crystal & symmetry & system & functional & remark & density of states within about 0.4 eV of the Fermi level [states/eV per atom] \\
\hline
TiTaNbC3 & P3m1 & - & PBE & - & 0.334 \\
orthorhombic MoNbS4 & Pmma, #51 & neutral Nb vacancy defect (Vac_Nb), periodic cell with 24 atoms & optB88-vdW & - & 0.567 \\
hexagonal WNbTe4 & P-6m2, #187 & neutral W-on-Te antisite defect (W_Te) (next to 3 Nb), periodic cell with 24 atoms & LDA & - & 0.272 \\
trigonal SnZnAg2O4 & P-3m1, #164 & Mg atom occupying an Ag lattice site (Mg_Ag), 25% Mg doping & PW91 & doubtful: the average over energy may be far from the value at the Fermi level itself, and can even change the other way & 0.473 \\